DFT results

Lu₂H₃Br₂ in #166
functional: r2SCAN+rVV10
formation energy: -1.10 eV per atom

Ca3BN3 in P4/mmm
functional: r²SCAN
formation energy: -1.27 eV per atom

SnCs₂ICl₅ in #107
functional: r2SCAN+rVV10
formation energy: -1.73 eV per atom

Ga₁₂Rb₂Se₁₃ in #174
functional: r2SCAN+rVV10
formation energy: -0.76 eV per atom

Tl2ZnBr4 in P21
functional: r²SCAN
formation energy: -1.03 eV per atom

AlN₃Cl₂ in #2
functional: r2SCAN+rVV10
formation energy: -0.74 eV per atom

GaTeCl in #186
functional: r2SCAN+rVV10
formation energy: -0.84 eV per atom

TlCdK in #74
functional: r²SCAN
formation energy: -0.11 eV per atom

Mo₂WSe₆ in #187
functional: r2SCAN+D4
formation energy: -0.69 eV per atom

MoCd₂MgO₆ in #146
functional: r²SCAN
formation energy: -1.93 eV per atom

CdBrF in Pnma
functional: r2SCAN+D3
formation energy: -1.73 eV per atom

IrTcHf₂ in #123
functional: r²SCAN
formation energy: -0.88 eV per atom

Ta2CSe2 in P-3m1
functional: r²SCAN
formation energy: -0.90 eV per atom

Ba2Pd4Sb2Te in P-3m1
functional: r²SCAN
formation energy: -0.97 eV per atom

ThBeN₂ in #122
functional: r2SCAN+rVV10
formation energy: -1.19 eV per atom

CuMg2TaO5 in P1
functional: r²SCAN
formation energy: -2.62 eV per atom